Computed values

Co (Fm-3m, cubic), {100}-microfaceted close-packed step (A step) on the (111) surface, vicinal model: unreconstructed (112), single-height steps, terrace width = 5.7 Å | RPBE on rescaled PBEsol geometries (remark: such dipoles came out smaller than the few measured ones) | electric dipole moment of one repeat length of step (positive for work function change ΔΦ < 0): 0.190 D
TiN (Fm-3m, cubic), open step along [11-2] on the N-terminated (111) surface, unreconstructed single-layer step, from vicinal (7 11 9) with terrace width 13.4 Å, most stable edge termination in PBEsol at midpoint chemical potentials, its lowest-coordinated atom being 3-fold coordinated N, deficient by 1 N per period relative to the bulk and terraces | LDA on rescaled PBEsol geometries (remark: such dipoles came out smaller than the few measured ones) | electric dipole moment of one repeat length of step (positive for work function change ΔΦ < 0): 2.484 D